DFT results

Compound  Symmetry  System  Theory  Remark  Result
Zr4Co(010)  Ibam  6.3-Å-thick slab  DFT (PBEsol)  -  E_surf 1.6 J/m^2
Ti3FeN  Cmcm  -  DFT-LDA  -  average DOS within approximately ±0.2 eV of the Fermi level 0.770 states/eV per atom
Hf4Se7Te  P3m1  neutral Te_i center, 36-atom simulation cell  SOGGA  -  average DOS within approximately ±0.4 eV of the Fermi level 0.204 states/eV per atom
Cr3CoTe8  C2/m  -  r2SCAN+rVV10  -  average DOS within approximately ±0.4 eV of the Fermi level 0.516 states/eV per atom; near-EF spin polarization 9.63 %; largest single-site spin moment (m_max) 3.050 μ_B
Ti2AgCu3  P3m1  -  vdW-DF2  doubtful: it includes the strain energy of another functional's geometry  E_f 0.2 eV per atom
Ba4Ag2Ga  R-3m  -  HISS  -  average DOS within approximately ±0.4 eV of the Fermi level 0.644 states/eV per atom
Mn2Ag2AsS6(110)  C2/m  5.1-Å-thick slab  hybrid DFT (HSE06)  not the ground state; doubtful  EA 5.6 eV
Ca2ZrSnN4  P2/m  -  DFT (r2SCAN)  -  length of lattice vector a 5.753 angstrom; lattice parameter b 3.295 angstrom; c-axis lattice parameter 5.936 angstrom
Ba2Mg2Ga(010)  C2/c  11.1-Å-thick slab  hybrid DFT (HSE06)  doubtful: it includes the strain energy of another functional's geometry  E_surf 0.6 J/m^2
BaMo2F8(010)  Immm  8.3-Å-thick slab  HSEsol  not the ground state  EA 3.0 eV
LaPt4Ag  F-43m  -  DFT (r2SCAN)  -  length of lattice vector a 7.637 angstrom
Ti3IrCo2(101)  P4/mmm  8.4-Å-thick slab  DFT (r2SCAN)  -  calculated VBM–CBM gap 0.0 eV